Calculated properties

formula; symmetry; case; theory; remark; result
perovskite YScO3; -; -; HSE06 hybrid DFT; -; "Young's modulus calculated with HSE06 231 GPa; shear elastic modulus 90 GPa; modulus of volume elasticity 178 GPa"
Mg2Si5N8; Cc; (001)-oriented surface; r2SCAN meta-GGA; may be polar; surface energy per unit area 2.51 J/m2
Ir3Si2; P-3m1; -; linear response in r²SCAN; -; λep (r2SCAN) 0.17
Mg5Se4S; R-3m; -; diffusion Monte Carlo on cohesion (with LDA's fixed nodes, against r²SCAN); -; DMC correction to E_coh -0.04 eV per atom